Calculated properties

ferroelectric orthorhombic HfO2, hafnium-site scandium next to oxygen-site nitrogen (Sc_Hf–N_O), charge +1, spin 1/2, on the O site with 3 Hf at a mean 2.10 Å, about C1 symmetry, nucleus: Hf with 7 O at 2.05 to 2.41 Å, 3.22 Å from the atom with the most spin by r2SCAN on HSE06 geometries (remark: the electron may be partly the host's own) -> spin density integrated over the atom's Voronoi cell 0.009 electrons